{"formula": "ordered Mg0.5Zn0.5ZrRh2", "sg": "R-3m, No. 166", "xc": "DFT-r2SCAN", "reflectance (450 nm) [%]": 47, "reflectance (550 nm) [%]": 41, "reflectance (633 nm) [%]": 47, "reflectance (650 nm) [%]": 52}
{"formula": "Ta3S2", "sg": "Aem2, No. 39", "xc": "DFT-r2SCAN", "reflectance (450 nm) [%]": 47, "reflectance (550 nm) [%]": 50, "reflectance (633 nm) [%]": 51, "reflectance (650 nm) [%]": 51}